PBEsol, with HSE06's band energies predicts that 1T-PtS2 [P-3m1] has an acoustic phonon contribution to electron resistivity (to the nearest 5%) of 50 %, an electron transport relaxation time τe of 100 fs, an electron mobility along the highest-mobility axis (full matrix elements) of 460 cm² V⁻¹ s⁻¹, an absolute value of the Seebeck coefficient S at n = 10¹⁸ cm⁻³ (n-type, same model) of 460 μV/K, an electron density-of-states effective mass (HSE06) of 1.40 m_0 and a μe ⊥ c of 460 cm² V⁻¹ s⁻¹.